Compound; Case; Theory; Remark; Distance from Ti to its nearest bonded O neighbour [angstrom]; Length of the longest titanium–oxygen bond [angstrom]; Height z (z = 0 at the top heavy atom of the adsorbate-free surface) [angstrom]
(101) surface of α-cristobalite SiO2 with a single-silanol density of 4.9 nm⁻²; "Ti atom (in C3H11HfO6Ti; bonded to 4 O) of the adsorbed product of the step Hf-O-H* + Ti(OMe)4 → Hf-O-Ti(OMe)3* + MeOH (earlier: HfCl4 binds at O-H and loses Cl as HCl, then H2O replaces the grafted group's Cl with OH, releasing HCl (three times)), 0.61 nm⁻² coverage"; r2SCAN+rVV10; the product may have lower forms; 1.77; 1.90; 2.6